Ti3O4Te2 (P-3m1, #164) by r²SCAN (remark: doubtful: it includes the strain energy of another functional's geometry) => formation energy -2.12 eV/atom